HfO2(-111) (monoclinic, hydroxylated, terminal OH 2.3/nm², bridging OH 2.3/nm²), reaction O-H* + SiMe3(NMe2) → O-SiMe3* + HNMe2 (SiMe3(NMe2) = (dimethylamino)trimethylsilane), 1.31 nm² cell, gas at 10 Pa | transition-state theory on HSE06-D3(BJ)//r²SCAN+rVV10 (remark: r2SCAN+rVV10 missed its lab check on sticking probabilities; the reference surface relaxed to a lower form) | log10 kr (reverse reaction, kr in s⁻¹) at 250 °C: -1.2 | log10 of the reaction probability per surface collision at 250 °C: -3.5